When Sr6SnO8 (Fm-3m) is calculated with r2SCANh, the formation energy is -2.78 eV/atom.

When AgPb15Zr16O48 (R3) is calculated with r2SCANh, the formation energy is -2.67 eV/atom.

We ran DFT (r2SCAN) on TbMn4Al8 (I4/mmm) and found that its formation energy is -0.37 eV/atom.

When MgGeTeO6 (P-31c) is calculated with DFT (r2SCAN), the formation energy is -1.79 eV/atom.

We ran DFT (r2SCAN) on AgIn2AsS2 (I-4m2) and found that its formation energy is -0.49 eV/atom.

When Ir2MnSi (I4/mmm) is calculated with DFT (r2SCAN), the formation energy is -0.54 eV/atom.

We ran r2SCAN+rVV10 on Ba9Ge4O (I4/m) and found that its formation energy is -0.95 eV/atom.

When SrAs2O6 (P63/mcm) is calculated with DFT (r2SCAN), the formation energy is -1.93 eV/atom.

When In2SnBr6 (R3) is calculated with HSE06+D3, the formation energy is -0.76 eV/atom.

When Al2SeO6 (P42/mnm) is calculated with DFT (r2SCAN), the formation energy is -2.10 eV/atom.

We ran hybrid DFT (HSE06) on Sr4Ti3O10 (I4/mmm) and found that its formation energy is -3.23 eV/atom.

We ran DFT (r2SCAN) on YCu4Al2 (I4/mmm) and found that its formation energy is -0.37 eV/atom.